Calculated properties

At the r2SCAN+U+rVV10 level, manganese gold iodide (MnAuI6) (space group C2/m, #12) shows a net spin moment of 0.50 μB/atom. According to r2SCAN, intermetallic YTi2Ga4 (space group I4/mmm, #139) has a net spin moment of 0.00 μB/atom. At the r2SCAN level, scandium iridium oxide (Sc3IrO) (space group R-3c, #167) shows a net spin moment of 0.11 μB/atom. At the r2SCAN level, intermetallic Ba3Sr4Ca2 (space group C2/m, #12) shows a net spin moment of 0.00 μB/atom. According to r2SCAN, intermetallic SrCaAl (space group Cmcm, #63) has a net spin moment of 0.13 μB/atom. According to r2SCAN, intermetallic Ba5SrPd (space group Immm, #71) has a net spin moment of 0.00 μB/atom. According to r2SCAN, Na2CrZr2S6 (space group C2/m) has a net spin moment of 0.19 μB/atom. According to r2SCAN, intermetallic SrCa3Co (space group P21/m, #11) has a net spin moment of 0.00 μB/atom.